Formula; Space group; System; Method; Remark; Result
interstitial O in amorphous In-Ga-Zn oxide (In:Ga:Zn = 2:1:1); -; at a site where it rests at charge 0 as a peroxide ion, with O bonded to In at 2.18 Å, Ga at 2.19 Å, In at 2.24 Å, and O bonded to In at 2.11 Å; HISS; "a learned potential made the glass; not checked against measurements, and a related check on crystals missed; a single hole may be bound too weakly; one site in one model; a lower form of another sort isn't counted"; "transition level below conduction band (0/-1) 0.29 eV; transition level below conduction band (-1/-2) 2.06 eV; transition level above valence band (0/-1) 2.94 eV; transition level above valence band (-1/-2) 1.17 eV"
ferroelectric lithium niobate; R3c; Cu_Li defect; DD-RSH-CAM; "less sure for a partly filled d or f shell; a charge may not be stable; this method missed its lab check"; transition level below conduction band (0/-1) 0.57 eV
interstitial O in amorphous In-Zn oxide (In:Zn = 5:1); -; at a site where it rests at charge 0 as a peroxide ion, with O bonded to In at 2.12 Å, In at 2.19 Å, and O bonded to In at 2.18 Å, In at 2.42 Å; DD-PBE0; "a learned potential made the glass; not checked against measurements, and a related check on crystals missed; a single hole may be bound too weakly; one site in one model"; "transition level below conduction band (-1/-2) 1.19 eV; transition level above valence band (-1/-2) 1.42 eV"
an interstitial O2 molecule in amorphous Ga-Zn oxide (Ga:Zn = 1:2); -; mean over sites beside voids; DFT-r2SCAN; "a learned potential made the glass; not checked against measurements, and a related check on crystals missed"; "transition level below conduction band (0/-2) 0.45 eV; transition level below conduction band (0/-1) 0.47 eV; transition level below conduction band (-1/-2) 0.44 eV"
interstitial O in amorphous In-Ga oxide (In:Ga = 3:1); -; at a site where it rests at charge 0 as a peroxide ion, with O bonded to In at 2.11 Å, In at 2.13 Å, and O bonded to In at 2.12 Å, Ga at 2.14 Å; DFT-r2SCAN; "a learned potential made the glass; not checked against measurements, and a related check on crystals missed; the RPA puts such levels lower in energy; one site in one model; includes a lasting rearrangement of the glass"; transition level below conduction band (0/-2) 0.71 eV
O_i in a-In-Zn-O (In:Zn = 1:2); -; averaged over sites; DFT-r2SCAN; "a learned potential made the glass; not checked against measurements, and a related check on crystals missed; the RPA puts such levels lower in energy"; transition level below conduction band (0/-2) 0.59 eV
H_i in a-In-Mg-O (In:Mg = 5:1); -; 145-atom supercell, sample 5; DD-PBE0; "a learned potential made the glass; not checked against measurements"; "transition level below conduction band (+1/-1, between each charge's most stable site, counting only the hydride at -1) -0.95 eV; transition level below conduction band (+1/-1, between each charge's most stable site) -0.74 eV"
ordered Hf0.5Zr0.5O2; Cmmm; Br_O defect, Wyckoff 4g, CN = 1 (Hf) + 2 (Zr), ⟨d⟩ = 2.10 Å; DD-RSH-CAM; "a lower state may be missing; a charge may not be stable; this method missed its lab check"; "transition level below conduction band (+1/0) 0.74 eV; transition level below conduction band (0/-1) 0.68 eV"
substitutional fluorine impurity (F_O) in amorphous In-Ga-Zn-O of composition In:Ga:Zn = 3:1:2; -; on the site of a host O formerly bound to In (2.08 Å), In (2.16 Å), In (2.20 Å) and In (2.28 Å); DD-PBE0; "a learned potential made the glass; not checked against measurements; one site in one model; one of its charges may have a lower form"; transition level below conduction band (+1/-1) -0.38 eV
a-In-Ga-Zn-O (In:Ga:Zn = 1:1:2) containing an O_i defect; -; at a site where it rests at charge 0 as a peroxide ion, with O bonded to Zn at 1.97 Å, In at 2.17 Å, and O bonded to Zn at 2.06 Å, Zn at 2.06 Å, Zn at 2.41 Å; DFT-HSE06; "a learned potential made the glass; not checked against measurements, and a related check on crystals missed; a single hole may be bound too weakly; one site in one model"; "transition level below conduction band (0/-1) 0.30 eV; transition level below conduction band (-1/-2) 1.32 eV; transition level above valence band (0/-1) 2.26 eV; transition level above valence band (-1/-2) 1.25 eV"
F on O's site in amorphous In-Zn oxide (In:Zn = 1:3); -; at an O site originally bonded to Zn at 1.99 Å, Zn at 2.02 Å, In at 2.13 Å, In at 2.30 Å; HISS; "a learned potential made the glass; not checked against measurements; one site in one model; one of its charges may have a lower form; includes a lasting rearrangement of the glass"; transition level below conduction band (+1/-1) -0.92 eV
substitutional fluorine impurity (F_O) in amorphous In-Ga-Zn-O of composition In:Ga:Zn = 2:3:1; -; O site, d(O–Ga) = 1.86, 2.06 Å and d(O–In) = 2.20, 2.23 Å in the pristine structure; DD-PBE0; "a learned potential made the glass; not checked against measurements; one site in one model; one of its charges may have a lower form; includes a lasting rearrangement of the glass"; transition level below conduction band (+1/-1) -0.02 eV
H_i in a-Ga-Sn-O (Ga:Sn = 1:1); -; averaged over sites; DD-PBE0; "a learned potential made the glass; not checked against measurements; some of its traps are shallow in r2SCAN, and may ionise in a larger cell"; "transition level below conduction band (+1/-1) -0.06 eV; transition level below conduction band (+1/-1, after any downhill hop at each charge) -0.04 eV"
Cl on O's site in amorphous InGaZnO4 of low density (5.24 g/cm³); -; at an O site originally bonded to Ga at 1.86 Å, Ga at 1.90 Å, Zn at 2.03 Å, Zn at 2.27 Å; DD-PBE0; "a learned potential made the glass; not checked against measurements; one site in one model; one of its charges may have a lower form; the ion has left its site, so it's more like an interstitial near a neutral vacancy; it settled at another place or with other bonds; includes a lasting rearrangement of the glass; a lower form of another sort isn't counted"; transition level below conduction band (+1/-1) 0.02 eV
3R-molybdenum disulfide; -; La_Mo defect; DD-RSH-CAM; "may be too deep; less sure for a partly filled d or f shell; a charge may not be stable; this method missed its lab check"; transition level below conduction band (-2/-3) 0.25 eV
N on O's site in amorphous Ga-Zn oxide (Ga:Zn = 2:1); -; at an O site originally bonded to Ga at 1.94 Å, Zn at 1.97 Å, Zn at 1.98 Å, Ga at 2.13 Å; DD-PBE0; "a learned potential made the glass; not checked against measurements, and a related check on crystals missed; one site in one model; includes a lasting rearrangement of the glass"; "transition level below conduction band (+1/-1) 2.26 eV; transition level above valence band (+1/-1) 2.17 eV"